Within DFT-r2SCAN, monoclinic Ga3Ge6N11 (Cm) (spin-paired calculation) is found to have an E_form of -0.23 eV/atom.
Within DFT-r2SCAN, orthorhombic PtFeGe2 (Pmc2_1) is found to have an E_form of -0.20 eV/atom.
Within DFT-PBEsol, orthorhombic MnNb3C (Cmcm) is found to have an E_form of -0.31 eV/atom.
orthorhombic Co2Fe2ZrMg (Imm2) was studied in DFT-r2SCAN, where its E_form equals -0.15 eV/atom.